Simulation summary

According to HSE06-D3(BJ)//r2SCAN+rVV10, the reaction SiCl4 → SiCl3* + Cl* (opening one of the surface's Si-O bonds) on dried amorphous SiO2, with strained, exposed Si and 1.4 free OH per nm² (1.45 nm² cell) (remark: not checked against measurements; one patch of a glass that a learned potential made; the slab has a lower form) has a ΔE_rxn (separated reactants → adsorbed products) of -1.46 eV.